First-principles data

1. TiSnS4 (No. 74): DFT (PBEsol) formation energy -0.82 eV per atom
2. HgNO3I (Pnma): r²SCAN+D3(BJ) calculated band gap 2.81 eV
3. (100) SrScAs surface (No. 129), 10.6 Å thin film: hybrid DFT (HSE06) work function 3.08 eV
4. wurtzite zinc sulphide (No. 186), Ag_Zn center, site fraction 1/18: HSE12s (remark: doubtful) net spin moment of the cell 1 μB
5. LaSc2Al3 (No. 123): DFT (r2SCAN) lattice constant a 3.502 Å, lattice constant c 10.69 Å, density 3.923 g/cm³, mean distance to the nearest neighbour 2.991 Å, shortest distance between two atoms 2.923 Å
6. Ba3MgAg2 (No. 123): SevenNet-l3i5 (machine-learned potential) elastic constant C44 10.05 GPa, Poisson's ratio (Hill average) 0.282, longitudinal speed of sound in a polycrystal 2.703 km/s, transverse speed of sound in a polycrystal 1.489 km/s, elastic Debye temperature 146.5 K
7. Ga6Al2N5As3 (No. 1), V_Al^0 center (next to 2 N), 32-atom supercell, elemental reference states: DFT (PBEsol) (remark: doubtful: it relaxed to a cell whose proportions differ from the given one's by over 8%) formation energy 2.32 eV
8. (100) Ga4NAs2Sb surface (No. 121), 13.8 Å thin film: r²SCAN+D3(BJ)-ATM surface energy 1.18 J/m²